1. Zr10Pb3Sn3 (P-62m): r²SCAN volume 23 Å³/atom
2. CaCu₂O₄ (I4₁/a, No. 88): r²SCAN volume 11 Å³/atom
3. NaGaS₂ (I4̄2d, No. 122): r²SCAN volume 23 Å³/atom
4. Y4BiTe3 (I4/mmm): r2SCAN+D4 volume 30 Å³/atom
5. HoZnAsO (P4/nmm, No. 129): r2SCAN+rVV10 volume 17 Å³/atom
6. LaSnO (R3̄m, No. 166): HSE06 volume 23 Å³/atom
7. Fe₅Co₆Al (I4/mmm, No. 139): r²SCAN volume 11 Å³/atom
8. HfTeS (P3m1, No. 156): r2SCAN+rVV10 volume 27 Å³/atom
9. YTa₃O₉ (P2₁/m, No. 11): r²SCAN volume 12 Å³/atom
10. Mg₂Pt₂Ga (Immm, No. 71): r²SCAN volume 17 Å³/atom
11. Ca₃Bi₂O (Pbam, No. 55): r²SCAN volume 27 Å³/atom
12. Rb₂Au₃Pb (Pmma, No. 51): r²SCAN volume 30 Å³/atom